[rev-vdW-DF2] In5/H-Si(111), with one H on every top Si atom, prior to any reaction with the substrate (remark: the same calculation in r2SCAN+rVV10 missed its lab check; a larger cell may hold a lower, longer shape; rests on an intact structure that is metastable against reacting with the surface; the flat form may be barely stable, or a saddle): energy of the heaped or upright form less the flat-lying form = -0.17 eV
[PBEsol] supported Nb_5 cluster on bare TiN(100), prior to any reaction with the substrate (remark: the same calculation in r2SCAN+rVV10 missed its lab check): energy of the heaped or upright form less the flat-lying form = 0.29 eV
[PBEsol] a 5-atom Pt cluster on bare θ-TaN(0001), ending in Ta, unreacted with the surface (remark: the same calculation in r2SCAN+rVV10 missed its lab check): energy of the heaped or upright form less the flat-lying form = 2.55 eV
[PBEsol] supported Al_5 cluster on bare GaAs(110), prior to any reaction with the substrate (remark: the same calculation in r2SCAN+rVV10 missed its lab check; the flat form isn't level): energy of the heaped or upright form less the flat-lying form = 0.70 eV
[RPBE] a 6-atom Al cluster on Ir(111), unreacted with the surface (remark: the same calculation in r2SCAN+rVV10 missed its lab check): energy of the heaped or upright form less the flat-lying form = 1.61 eV
[PBEsol] a 6-atom Zn cluster on bare α-Al2O3(0001), unreacted with the surface (remark: the same calculation in r2SCAN+rVV10 missed its lab check; the flat form isn't level): energy of the heaped or upright form less the flat-lying form = 0.77 eV
[r²SCAN+rVV10] Sn_3 cluster supported on a MoS2 monolayer, prior to any reaction with the substrate (remark: this method missed its lab check): energy of the heaped or upright form less the flat-lying form = 0.47 eV
[r²SCAN+rVV10] supported Ir_6 cluster on bare TaC(100), prior to any reaction with the substrate (remark: this method missed its lab check): energy of the heaped or upright form less the flat-lying form = -0.27 eV